CuF6KNaRb (space group F-43m) by SOGGA -> largest local spin magnetic moment μ_spin 1.076 μ_B
Nb3Se8V (space group P-6m2) by SCAN+rVV10 -> largest local spin magnetic moment μ_spin 1.211 μ_B
CuF6Ge (space group P-31c) by r2SCANh -> largest local spin magnetic moment μ_spin 0.859 μ_B
GaMnMo4Se8 (space group F-43m), -1% biaxial strain in the (111) plane by HSE06 -> largest local spin magnetic moment μ_spin 3.620 μ_B